Calculated properties

formula, symmetry, system, functional, mean atomic volume [Å3/atom]
TiMo3CN3, P3m1, "biaxial ε∥ = -1.6%, (0001) plane", PBEsol, 9.6